1. cyclo[CH(SiH3)CHCHCHCH]/CoSi2(111) adsorption system (Si-terminated surface): optB88-vdW//rev-vdW-DF2 (remark: the same calculation in rev-vdW-DF2 missed its lab check on binding energies) ΔG_ads (harmonic approximation, 200 °C, 10 Pa) 0.59 eV, ΔG_ads (harmonic approximation, 300 °C, 10 Pa) 0.87 eV, ΔG_ads (harmonic approximation, 400 °C, 10 Pa) 1.15 eV
2. SiH3Br adsorbed on Mo(110): optB88-vdW//rev-vdW-DF2 (remark: the same calculation in rev-vdW-DF2 missed its lab check on binding energies; some starts fell apart, so it may be short-lived) ΔG_ads (harmonic approximation, 200 °C, 10 Pa) -1.19 eV, ΔG_ads (harmonic approximation, 300 °C, 10 Pa) -0.94 eV, ΔG_ads (harmonic approximation, 400 °C, 10 Pa) -0.69 eV
3. AlH2Cl adsorbed on Al/Rh-terminated RhAl(110): rev-vdW-DF2 (remark: this method missed its lab check on binding energies) ΔG_ads (harmonic approximation, 200 °C, 10 Pa) -1.96 eV, ΔG_ads (harmonic approximation, 300 °C, 10 Pa) -1.72 eV, ΔG_ads (harmonic approximation, 400 °C, 10 Pa) -1.49 eV
4. CH2CHCHCCCH2 adsorbate on the Al/Ir-terminated IrAl(110) facet: rev-vdW-DF2 (remark: this method missed its lab check on binding energies) ΔG_ads (harmonic approximation, 200 °C, 10 Pa) -1.83 eV, ΔG_ads (harmonic approximation, 300 °C, 10 Pa) -1.50 eV, ΔG_ads (harmonic approximation, 400 °C, 10 Pa) -1.16 eV
5. Ni(dmap)2 adsorbed on Al/Ni-terminated NiAl(110), dmap: 1-dimethylamino-2-propoxide: r2SCAN+rVV10//rev-vdW-DF2 (remark: the same calculation in rev-vdW-DF2 missed its lab check on binding energies) ΔG_ads (harmonic approximation, 200 °C, 10 Pa) -1.12 eV, ΔG_ads (harmonic approximation, 300 °C, 10 Pa) -0.85 eV, ΔG_ads (harmonic approximation, 400 °C, 10 Pa) -0.57 eV
6. TaBr4 adsorbate on TaSi2(10-12), Si-terminated: RPBE//rev-vdW-DF2 (remark: the same calculation in rev-vdW-DF2 missed its lab check on binding energies) ΔG_ads (harmonic approximation, 200 °C, 10 Pa) 0.07 eV, ΔG_ads (harmonic approximation, 300 °C, 10 Pa) 0.36 eV, ΔG_ads (harmonic approximation, 400 °C, 10 Pa) 0.65 eV
7. Al(CH2CHCH2)I2 adsorbate on the Al/Co-terminated CoAl(110) facet: rev-vdW-DF2 (remark: this method missed its lab check on binding energies; an adsorbate has partly split; close to its periodic image, so may depend on the cell's size; some starts fell apart, so it may be short-lived) ΔG_ads (harmonic approximation, 200 °C, 10 Pa) -2.10 eV, ΔG_ads (harmonic approximation, 300 °C, 10 Pa) -1.78 eV, ΔG_ads (harmonic approximation, 400 °C, 10 Pa) -1.46 eV
8. atomic F adsorbed on Mo/Si-terminated tetragonal MoSi2(110): RPBE//rev-vdW-DF2 (remark: the same calculation in rev-vdW-DF2 missed its lab check on binding energies) ΔG_ads (harmonic approximation, 200 °C, 10 Pa) -3.48 eV, ΔG_ads (harmonic approximation, 300 °C, 10 Pa) -3.28 eV, ΔG_ads (harmonic approximation, 400 °C, 10 Pa) -3.07 eV
9. SiClF3 on CsCl-structured RuSi(110), mixed Ru/Si termination: optB88-vdW//rev-vdW-DF2 (remark: the same calculation in rev-vdW-DF2 missed its lab check on binding energies) ΔG_ads (harmonic approximation, 200 °C, 10 Pa) 0.81 eV, ΔG_ads (harmonic approximation, 300 °C, 10 Pa) 1.03 eV, ΔG_ads (harmonic approximation, 400 °C, 10 Pa) 1.26 eV
10. BH2Cl on W(110): rev-vdW-DF2 (remark: this method missed its lab check on binding energies) ΔG_ads (harmonic approximation, 200 °C, 10 Pa) -1.58 eV, ΔG_ads (harmonic approximation, 300 °C, 10 Pa) -1.31 eV, ΔG_ads (harmonic approximation, 400 °C, 10 Pa) -1.05 eV
11. C6H6 on Ru(10-15): r2SCAN+rVV10//rev-vdW-DF2 (remark: the same calculation in rev-vdW-DF2 missed its lab check on binding energies) ΔG_ads (harmonic approximation, 200 °C, 10 Pa) -1.69 eV, ΔG_ads (harmonic approximation, 300 °C, 10 Pa) -1.44 eV, ΔG_ads (harmonic approximation, 400 °C, 10 Pa) -1.20 eV
12. CH3N(CH3)CHO on Cu(111): rev-vdW-DF2 (remark: this method missed its lab check on binding energies) ΔG_ads (harmonic approximation, 200 °C, 10 Pa) 0.61 eV, ΔG_ads (harmonic approximation, 300 °C, 10 Pa) 0.86 eV, ΔG_ads (harmonic approximation, 400 °C, 10 Pa) 1.10 eV
13. cyclo[CH2CH2CH2CH2CH2] adsorbed on Rh(211): r2SCAN+rVV10//rev-vdW-DF2 (remark: the same calculation in rev-vdW-DF2 missed its lab check on binding energies; the slab's lower magnetic state isn't used) ΔG_ads (harmonic approximation, 200 °C, 10 Pa) 0.26 eV, ΔG_ads (harmonic approximation, 300 °C, 10 Pa) 0.51 eV, ΔG_ads (harmonic approximation, 400 °C, 10 Pa) 0.75 eV
14. F* on Si/Ti-terminated Ti5Si3(0001): rev-vdW-DF2 (remark: this method missed its lab check on binding energies; the program warned about an electronic state) ΔG_ads (harmonic approximation, 200 °C, 10 Pa) -5.45 eV, ΔG_ads (harmonic approximation, 300 °C, 10 Pa) -5.23 eV, ΔG_ads (harmonic approximation, 400 °C, 10 Pa) -5.01 eV
15. HF adsorbed on the Si-terminated (112) surface of tetragonal WSi2: optB88-vdW//rev-vdW-DF2 (remark: the same calculation in rev-vdW-DF2 missed its lab check on binding energies) ΔG_ads (harmonic approximation, 200 °C, 10 Pa) 0.66 eV, ΔG_ads (harmonic approximation, 300 °C, 10 Pa) 0.85 eV, ΔG_ads (harmonic approximation, 400 °C, 10 Pa) 1.03 eV
16. Al(CH3CH(CH2)CH3)3 adsorbed on Al-terminated γ-TiAl(110): rev-vdW-DF2 (remark: this method missed its lab check on binding energies; some starts fell apart, so it may be short-lived) ΔG_ads (harmonic approximation, 200 °C, 10 Pa) 0.44 eV, ΔG_ads (harmonic approximation, 300 °C, 10 Pa) 0.75 eV, ΔG_ads (harmonic approximation, 400 °C, 10 Pa) 1.06 eV
17. Al(MeCp)I2 adsorbed on Al/Sc-terminated Al3Sc(111): RPBE//rev-vdW-DF2 (remark: the same calculation in rev-vdW-DF2 missed its lab check on binding energies) ΔG_ads (harmonic approximation, 200 °C, 10 Pa) 0.54 eV, ΔG_ads (harmonic approximation, 300 °C, 10 Pa) 0.82 eV, ΔG_ads (harmonic approximation, 400 °C, 10 Pa) 1.09 eV
18. AlCl2F adsorbed on Al-terminated Al3Ti(110): rev-vdW-DF2 (remark: this method missed its lab check on binding energies) ΔG_ads (harmonic approximation, 200 °C, 10 Pa) -0.83 eV, ΔG_ads (harmonic approximation, 300 °C, 10 Pa) -0.57 eV, ΔG_ads (harmonic approximation, 400 °C, 10 Pa) -0.31 eV
19. Si-terminated TiSi(210) (lattice constants b < c < a) with adsorbed CH3Cl: optB88-vdW//rev-vdW-DF2 (remark: the same calculation in rev-vdW-DF2 missed its lab check on binding energies) ΔG_ads (harmonic approximation, 200 °C, 10 Pa) 0.35 eV, ΔG_ads (harmonic approximation, 300 °C, 10 Pa) 0.57 eV, ΔG_ads (harmonic approximation, 400 °C, 10 Pa) 0.79 eV
20. NH3 adsorbate on the Co/Si-terminated CoSi(100) facet: RPBE//rev-vdW-DF2 (remark: the same calculation in rev-vdW-DF2 missed its lab check on binding energies) ΔG_ads (harmonic approximation, 200 °C, 10 Pa) 0.41 eV, ΔG_ads (harmonic approximation, 300 °C, 10 Pa) 0.63 eV, ΔG_ads (harmonic approximation, 400 °C, 10 Pa) 0.86 eV
21. SiCl2F2 adsorbate on NiSi2(111), Si-terminated: rev-vdW-DF2 (remark: this method missed its lab check on binding energies) ΔG_ads (harmonic approximation, 200 °C, 10 Pa) 0.88 eV, ΔG_ads (harmonic approximation, 300 °C, 10 Pa) 1.12 eV, ΔG_ads (harmonic approximation, 400 °C, 10 Pa) 1.35 eV
22. SiFI3 adsorbed on Si-terminated C54-TiSi2(111): optB88-vdW//rev-vdW-DF2 (remark: the same calculation in rev-vdW-DF2 missed its lab check on binding energies) ΔG_ads (harmonic approximation, 200 °C, 10 Pa) 0.60 eV, ΔG_ads (harmonic approximation, 300 °C, 10 Pa) 0.86 eV, ΔG_ads (harmonic approximation, 400 °C, 10 Pa) 1.13 eV
23. chd adsorbed on Al-terminated RuAl(100), chd: 1,3-cyclohexadiene: optB88-vdW//rev-vdW-DF2 (remark: the same calculation in rev-vdW-DF2 missed its lab check on binding energies) ΔG_ads (harmonic approximation, 200 °C, 10 Pa) -0.44 eV, ΔG_ads (harmonic approximation, 300 °C, 10 Pa) -0.16 eV, ΔG_ads (harmonic approximation, 400 °C, 10 Pa) 0.13 eV
24. HF* on the Si-terminated RhSi(011) surface (MnP structure type, axes b < a < c): r2SCAN+rVV10//rev-vdW-DF2 (remark: the same calculation in rev-vdW-DF2 missed its lab check on binding energies) ΔG_ads (harmonic approximation, 200 °C, 10 Pa) 0.58 eV, ΔG_ads (harmonic approximation, 300 °C, 10 Pa) 0.77 eV, ΔG_ads (harmonic approximation, 400 °C, 10 Pa) 0.95 eV
25. atomic Cl adsorbed on Ni-terminated δ-Ni2Si(100) (axes b < a < c): rev-vdW-DF2 (remark: this method missed its lab check on binding energies) ΔG_ads (harmonic approximation, 200 °C, 10 Pa) -2.56 eV, ΔG_ads (harmonic approximation, 300 °C, 10 Pa) -2.36 eV, ΔG_ads (harmonic approximation, 400 °C, 10 Pa) -2.15 eV
26. SiHI3 adsorbed on Si-terminated ZrSi2(021) (axes c < a < b): r2SCAN+rVV10//rev-vdW-DF2 (remark: the same calculation in rev-vdW-DF2 missed its lab check on binding energies; some starts fell apart, so it may be short-lived) ΔG_ads (harmonic approximation, 200 °C, 10 Pa) 0.61 eV, ΔG_ads (harmonic approximation, 300 °C, 10 Pa) 0.88 eV, ΔG_ads (harmonic approximation, 400 °C, 10 Pa) 1.14 eV
27. TiBr3 adsorbate on the N/Ti-terminated TiN(100) facet: r2SCAN+rVV10//rev-vdW-DF2 (remark: the same calculation in rev-vdW-DF2 missed its lab check on binding energies) ΔG_ads (harmonic approximation, 200 °C, 10 Pa) -2.23 eV, ΔG_ads (harmonic approximation, 300 °C, 10 Pa) -1.94 eV, ΔG_ads (harmonic approximation, 400 °C, 10 Pa) -1.66 eV
28. SiCl4 adsorbed on Si-terminated IrSi(011) (axes b < a < c): optB88-vdW//rev-vdW-DF2 (remark: the same calculation in rev-vdW-DF2 missed its lab check on binding energies) ΔG_ads (harmonic approximation, 200 °C, 10 Pa) 0.63 eV, ΔG_ads (harmonic approximation, 300 °C, 10 Pa) 0.86 eV, ΔG_ads (harmonic approximation, 400 °C, 10 Pa) 1.08 eV
29. NH3 adsorbed on Al-terminated Al3Ta(110): rev-vdW-DF2 (remark: this method missed its lab check on binding energies) ΔG_ads (harmonic approximation, 200 °C, 10 Pa) 0.22 eV, ΔG_ads (harmonic approximation, 300 °C, 10 Pa) 0.43 eV, ΔG_ads (harmonic approximation, 400 °C, 10 Pa) 0.64 eV
30. cyclo[CH2CH2CH2CH2CH2CH2] adsorbed on Ir(111): optB88-vdW//rev-vdW-DF2 (remark: the same calculation in rev-vdW-DF2 missed its lab check on binding energies) ΔG_ads (harmonic approximation, 200 °C, 10 Pa) 0.28 eV, ΔG_ads (harmonic approximation, 300 °C, 10 Pa) 0.52 eV, ΔG_ads (harmonic approximation, 400 °C, 10 Pa) 0.75 eV
31. SiH2F2 adsorbed on Si-terminated NbSi2(10-12): optB88-vdW//rev-vdW-DF2 (remark: the same calculation in rev-vdW-DF2 missed its lab check on binding energies; some starts fell apart, so it may be short-lived) ΔG_ads (harmonic approximation, 200 °C, 10 Pa) 0.54 eV, ΔG_ads (harmonic approximation, 300 °C, 10 Pa) 0.80 eV, ΔG_ads (harmonic approximation, 400 °C, 10 Pa) 1.05 eV